optB88-vdW predicts that thorium nitride iodide (P4/nmm, No. 129) has a ΔEf of -1.93 eV/atom.
r2SCAN+D3 gives Ti2N2BrCl (Pmm2, No. 25) an average volume per atom of 17.4 Å³/atom.
HSEsol predicts that K10Pd5Cl24 (P4/mmm) has a ΔEf of -1.40 eV/atom.
HSE06 predicts that Cs7NaSi8 (Pa-3, No. 205) has a calculated min. direct gap of 2.23 eV.
r2SCAN+U predicts that CsVBr3 (P63/mmc) has a degree of spin polarisation of a current flowing in the best direction of 0.0 %, a max. AM spin splitting of 0.00 eV, an average altermagnetic spin splitting of 0.000 eV and an energy of the lowest non-altermagnetic order relative to the lowest altermagnetic order of -0.5 meV per magnetic atom.
r2SCAN+U gives NaLaCrRuO6 (P21, No. 4) a maximum atomic magnetic moment μ_max of 2.18 Bohr magnetons, a volume magnetization μ0M of 0.00 T and an E(lowest non-FM order) − E(FM) of -200 meV per magnetic atom.
HSE06 predicts that 3R-MoSeS (R3m) has a calculated min. direct gap of 2.02 eV.
HSE06 gives Zn2B2O5 (C2) a calculated min. direct gap of 5.50 eV, a crystal density of 4.01 g/cm^3 and a formation energy with respect to competing phases of 70 meV/atom.